DFT results

KAlO₂ (potassium metaaluminate) (Fd3̄m), (111)-oriented surface by r²SCAN (remark: perhaps lowered by a distortion) → surface energy 1.03 J/m²
Si₃As₄ (P4̄3m) by HSE06 → lattice thermal conductivity along a at 300 K by the Boltzmann equation in HSE06 19.18 W/(m K), lattice thermal conductivity along b at 300 K by the Boltzmann equation in HSE06 19.18 W/(m K), lattice thermal conductivity along c at 300 K by the Boltzmann equation in HSE06 19.18 W/(m K), free path beyond which half of the heat is carried at 300 K by the Boltzmann equation in HSE06 85.4 nm, mean lattice thermal conductivity with one isotope of each element at 300 K by the Boltzmann equation in HSE06 19.46 W/(m K), share of the heat-carrying phonons' scattering that is by four-phonon collisions at 300 K by the Boltzmann equation in HSE06 5.0 %